| Compound | Symmetry | System | Functional | Remark | Maximum spin magnetic moment on a single atom [μB] |
|---|---|---|---|---|---|
| BaAgVTe3 | P21/m | (001) surface, 9.5 Å film | hybrid DFT (HSE06) | - | 2.208 |
| BaSrLaFeO₆ | F4̄3m | - | B1WC | not the ground state | 2.691 |
| GaTaO₄ | I4₁md | W(Ta) defect, 1 out of 8 | hybrid DFT (HSE06) | doubtful: the result may have an error that comes from the set-up or the analysis | 0.530 |
| V₂WMoTe₈ | P3m1 | - | DFT (LDA) | doubtful: the moment doesn't fit the electron count, so bands are partly filled on this k-mesh | 0.529 |
| Rb₂Mn₃Se₄ | Ibam | - | DFT-PBEsol | not the ground state | 4.323 |
| Zr2I5Cl | Amm2 | Te substituting for I (site 2 of 3), 5% Te | HSE06+D3(BJ) | - | 0.215 |
| La2ZnRhO6 | P21/c | (010) surface, 5.7 Å film | DFT (r2SCAN) | - | 0.526 |
| Na₂AuCoO₄ | Amm2 | - | DFT (r2SCAN) | not the ground state | 1.623 |